Calculated properties

## bare W(110), reaction MoCl5 → MoCl4* + Cl* at a full inhibitor layer of methanesulfonic acid (bound by MeSO3H → CH3SO3* + ½ H2; 6.1 per nm²), 1.48 nm² cell
r2SCAN+rVV10 results
remark: not checked against measurements; from a constrained structure, not a true saddle; the adsorbed precursor is ionized, so this holds only at about one per cell
activation energy from the adsorbed state: 4.51 eV

## rhombohedral ZnInGaO4 [R3m], aluminum atom occupying a gallium lattice site (Al(Ga)), 1 × 10²⁰ neutral defects per cm³, ordered configuration, averaged over crystal directions
HSE06 (partly with r2SCAN force constants) + T-matrix and Boltzmann transport results
remark: the same calculation in r2SCAN missed its lab check; the real, disordered material conducts heat much less well
lattice thermal conductivity κ_L at 200 K: 42.8 W m-1 K-1
lattice thermal conductivity κ_L at 400 K: 17.4 W m-1 K-1
lattice thermal conductivity κ_L at 600 K: 10.9 W m-1 K-1

## amorphous HfF4 model, reaction Hf* + 4 F* + Sn(acac)2(g) → Hf vacancy + HfF3(acac)(g) + SnF(acac)(g) at a top Hf atom (originally bonded to 6 F), 1.39 nm² surface cell
r2SCAN+rVV10 results
remark: this method missed its lab check on which materials etch; one site of one small amorphous model
overall energy of reaction per atom etched: 2.47 eV

## amorphous-phase SiO2, reaction Si-O + H2O → Si-OH + H-O of one molecule with one Si-O bond, one typical bond, r = 1.63 Å, θ(Si–O–Si) = 142°, nearest neighbors of attacked Si: 4 O, of leaving O: 2 Si
r2SCAN+rVV10 results
remark: this method missed its lab check on reaction energies; a learned potential made the glass
Δ_rG at 25 °C and gas partial pressures of 1 bar each: 0.85 eV
Δ_rG at 400 °C and gas partial pressures of 1 bar each: 1.45 eV
Δ_rG at 900 °C and gas partial pressures of 1 bar each: 2.21 eV

## aqueous cleavage of the Si-Si bond of Si(OH)-Si across the dimer of a nine-atom cage cut from Si(100) and capped with H (a cluster model of silicon) by water, direct mechanism in pure water, no adduct, 3 extra explicit H2O
ωB97M-V/C-PCM//B3LYP-D4 results
remark: this method missed its lab check; a lower path may exist
largest free energy barrier at 25 °C measured from the reactants or any preceding minimum: 83.4 kJ/mol
log10 k (Eyring, per bond, k in s⁻¹, 25 °C, pure water): -1.8

## amorphous In-Zn-O with In:Zn = 1:2, Zn atom (bonded to 4 O; 3.91 Å from the defect) at interstitial H (charge -1; as a hydroxyl; nearest metals Zn at 2.3 Å, Zn at 2.4 Å, Zn at 2.5 Å, In at 2.8 Å and Zn at 3.0 Å)
r2SCAN results
remark: not checked against measurements; a learned potential made the glass; metals trap two of the electrons, and in HSE06 such forms are almost never as stable as charge +1; without the cell's charged background, about 0.2 eV higher per unit of positive charge; with the core hole its sign may differ
Zn 1s XPS binding energy shift (initial-state approximation) referenced to the mean of all Zn sites in the defect-free film: -0.11 eV
defect-induced initial-state shift in the Zn 1s binding energy of the same atom: -0.08 eV

## F-terminated Si(100)-(2×1) (one F per dimer atom), etch step (*Si)SiF3 + H2O(g) → *SiH + SiF3(OH)(g) (H2O breaking the last Si-Si back bond; once the site has reacted with 2 F2), 1.18 nm² surface cell
HSE06-D3(BJ)//r2SCAN+rVV10 results
remark: its k-points omit Γ, so the gap may be too wide; may include the relief of strain in an etched pit
calculated thin-slab band gap including surface states after the reaction step and removal of any gaseous product: 2.09 eV
slab HOMO energy vs. vacuum after reaction, with any gas-phase product removed: -7.15 eV
vacuum-aligned lowest unoccupied level of the product slab, free of gaseous products: -5.07 eV

## CH3C overlayer on Ru(10-11), surface cell area 0.93 nm²
rev-vdW-DF2 results
electron work function at a surface coverage of 8.6 nm⁻²: 3.71 eV
mean net charge per adsorbate from Bader analysis, coverage 8.6 per nm²: -0.48 e
electron work function at a surface coverage of 9.7 nm⁻²: 3.57 eV
mean net charge per adsorbate from Bader analysis, coverage 9.7 per nm²: -0.45 e
electron work function at a surface coverage of 10.8 nm⁻²: 3.52 eV
mean net charge per adsorbate from Bader analysis, coverage 10.8 per nm²: -0.44 e